Computed values

Formula & Case & Method & Remark & Result \\
\hline
neutral H atom interacting with a neutral Ba atom in vacuum & lowest electronic state found, spin-unrestricted & scalar-relativistic r2SCAN & - & net number of unpaired electrons at 0.5 Å 1; net number of unpaired electrons at 0.6 Å 1; net number of unpaired electrons at 0.7 Å 1; net number of unpaired electrons at 0.8 Å 1; net number of unpaired electrons at 0.9 Å 1; net number of unpaired electrons at 1 Å 1 \\
neutral F atom interacting with a neutral Os atom in vacuum & lowest electronic state found, spin-unrestricted & scalar-relativistic r2SCAN & - & net number of unpaired electrons at 0.5 Å 3; net number of unpaired electrons at 0.6 Å 3; net number of unpaired electrons at 0.7 Å 1; net number of unpaired electrons at 0.8 Å 1; net number of unpaired electrons at 0.9 Å 1; net number of unpaired electrons at 1 Å 1 \\
neutral Sr atom interacting with a neutral Tl atom in vacuum & lowest electronic state found, spin-unrestricted & scalar-relativistic MP2 & unlike r2SCAN's & net number of unpaired electrons at 0.6 Å 3 \\
an isolated pair of neutral Li and Ti atoms & lowest electronic state found, spin-unrestricted & scalar-relativistic r2SCAN & - & net number of unpaired electrons at 2.2 Å 3 \\
neutral Se atom interacting with a neutral Pd atom in vacuum & lowest electronic state found, spin-unrestricted & scalar-relativistic ωB97M-V & unlike r2SCAN's & net number of unpaired electrons at 0.3 Å 2; net number of unpaired electrons at 0.4 Å 0.00; net number of unpaired electrons at 1 Å 0.00 \\
neutral Fe atom interacting with a neutral Rh atom in vacuum & lowest electronic state found, spin-unrestricted & scalar-relativistic r2SCAN & - & net number of unpaired electrons at 0.6 Å 1; net number of unpaired electrons at 0.7 Å 3; net number of unpaired electrons at 0.8 Å 3; net number of unpaired electrons at 0.9 Å 3; net number of unpaired electrons at 1 Å 1; net number of unpaired electrons at 1.1 Å 1 \\
an isolated pair of neutral N and Ar atoms & lowest electronic state found, spin-unrestricted & scalar-relativistic r2SCAN & - & net number of unpaired electrons at 0.1 Å 1; net number of unpaired electrons at 0.125 Å 1; net number of unpaired electrons at 0.15 Å 1; net number of unpaired electrons at 0.2 Å 1; net number of unpaired electrons at 0.25 Å 1; net number of unpaired electrons at 0.3 Å 1 \\
neutral Rb atom interacting with a neutral Ba atom in vacuum & lowest electronic state found, spin-unrestricted & scalar-relativistic ωB97M-V & unlike r2SCAN's & net number of unpaired electrons at 1.5 Å 1 \\
neutral Sc atom interacting with a neutral Ga atom in vacuum & lowest electronic state found, spin-unrestricted & scalar-relativistic LDA & unlike r2SCAN's & net number of unpaired electrons at 0.25 Å 2 \\
neutral Zr atom interacting with a neutral Ta atom in vacuum & lowest electronic state found, spin-unrestricted & scalar-relativistic ωB97M-V & unlike r2SCAN's & net number of unpaired electrons at 1.8 Å 3; net number of unpaired electrons at 2 Å 3 \\
neutral Sb atom interacting with a neutral Ta atom in vacuum & lowest electronic state found, spin-unrestricted & scalar-relativistic r2SCAN & - & net number of unpaired electrons at 1 Å 0.00; net number of unpaired electrons at 1.1 Å 2; net number of unpaired electrons at 1.2 Å 2; net number of unpaired electrons at 1.3 Å 2; net number of unpaired electrons at 1.8 Å 2; net number of unpaired electrons at 2 Å 2 \\
neutral Be atom interacting with a neutral O atom in vacuum & lowest electronic state found, spin-unrestricted & scalar-relativistic r2SCAN & - & net number of unpaired electrons at 0.05 Å 0.00; net number of unpaired electrons at 0.2 Å 0.00; net number of unpaired electrons at 0.25 Å 0.00; net number of unpaired electrons at 0.3 Å 0.00; net number of unpaired electrons at 0.35 Å 0.00; net number of unpaired electrons at 0.4 Å 0.00 \\
neutral Ar atom interacting with a neutral V atom in vacuum & lowest electronic state found, spin-unrestricted & scalar-relativistic LDA & unlike r2SCAN's & net number of unpaired electrons at 0.25 Å 1; net number of unpaired electrons at 0.4 Å 1; net number of unpaired electrons at 0.8 Å 1; net number of unpaired electrons at 1.1 Å 3; net number of unpaired electrons at 1.3 Å 3; net number of unpaired electrons at 1.4 Å 3 \\
an isolated pair of neutral Se and Xe atoms & lowest electronic state found, spin-unrestricted & scalar-relativistic r2SCAN & - & net number of unpaired electrons at 2.4 Å 0.00; net number of unpaired electrons at 2.6 Å 0.00; net number of unpaired electrons at 2.8 Å 2; net number of unpaired electrons at 3 Å 2; net number of unpaired electrons at 3.25 Å 2; net number of unpaired electrons at 3.5 Å 2 \\
neutral Tc atom interacting with a neutral Tl atom in vacuum & lowest electronic state found, spin-unrestricted & scalar-relativistic LDA & unlike r2SCAN's & net number of unpaired electrons at 0.5 Å 0.00; net number of unpaired electrons at 1.1 Å 0.00; net number of unpaired electrons at 1.5 Å 0.00 \\
an isolated pair of neutral Mg and Kr atoms & lowest electronic state found, spin-unrestricted & scalar-relativistic r2SCAN & - & net number of unpaired electrons at 3 Å 0.00; net number of unpaired electrons at 3.25 Å 0.00; net number of unpaired electrons at 3.5 Å 0.00; net number of unpaired electrons at 3.75 Å 0.00 \\
an isolated pair of neutral He and Sc atoms & lowest electronic state found, spin-unrestricted & scalar-relativistic PBE0 & unlike r2SCAN's & net number of unpaired electrons at 0.7 Å 1 \\
isolated neutral Na–Na atom pair & lowest electronic state found, spin-unrestricted & scalar-relativistic r2SCAN & - & net number of unpaired electrons at 0.9 Å 0.00; net number of unpaired electrons at 1 Å 0.00; net number of unpaired electrons at 1.1 Å 0.00; net number of unpaired electrons at 1.2 Å 0.00; net number of unpaired electrons at 1.3 Å 0.00; net number of unpaired electrons at 1.4 Å 0.00 \\
neutral Xe atom interacting with a neutral Pt atom in vacuum & lowest electronic state found, spin-unrestricted & scalar-relativistic Hartree-Fock & unlike r2SCAN's & net number of unpaired electrons at 0.6 Å 4; net number of unpaired electrons at 0.7 Å 2; net number of unpaired electrons at 1 Å 2 \\
neutral N atom interacting with a neutral Rh atom in vacuum & lowest electronic state found, spin-unrestricted & scalar-relativistic PBE0 & unlike r2SCAN's & net number of unpaired electrons at 0.6 Å 0.00 \\
an isolated pair of neutral Se and Pb atoms & lowest electronic state found, spin-unrestricted & scalar-relativistic ωB97M-V & unlike r2SCAN's & net number of unpaired electrons at 0.5 Å 2; net number of unpaired electrons at 0.6 Å 0.00 \\
neutral B atom interacting with a neutral In atom in vacuum & lowest electronic state found, spin-unrestricted & scalar-relativistic MP2 & unlike r2SCAN's & net number of unpaired electrons at 0.35 Å 0.00 \\
neutral Te atom interacting with a neutral Re atom in vacuum & lowest electronic state found, spin-unrestricted & scalar-relativistic ωB97M-V & unlike r2SCAN's & net number of unpaired electrons at 0.5 Å 3; net number of unpaired electrons at 1.8 Å 3; net number of unpaired electrons at 2 Å 3 \\
neutral He atom interacting with a neutral Ar atom in vacuum & lowest electronic state found, spin-unrestricted & scalar-relativistic r2SCAN & spin-contaminated, so the true ground state's may differ & net number of unpaired electrons at 0.07 Å 0.00; net number of unpaired electrons at 0.1 Å 0.00; net number of unpaired electrons at 0.125 Å 0.00; net number of unpaired electrons at 0.8 Å 0.00 \\